DFT results

crystal, symmetry, system, theory, remark, quadrupole coupling eQVzz/h of ⁷⁵As [MHz]
zinc-blende GaAs, F-43m, "Sn on As's site, charge 0, spin 1/2, about C1 symmetry, nucleus: As with 4 Ga at 2.45 to 2.48 Å, 3.98 Å from the atom with the most spin", r²SCAN on HSE06 geometries, "probably depends on the cell's size; sensitive to the k-mesh; rough, as it's sensitive to the k-mesh; the sign means little, as η is near 1", -5.85